Simulation summary

NbC (Fm-3m), V_Nb–H complex, H next to 1 C / r²SCAN / d_min(H-C): 1.10 Å / offset of the hydrogen atom from the closest occupied carbon site (perfect-crystal position): 1.09 Å / shortest H–V_Nb distance: 1.2 Å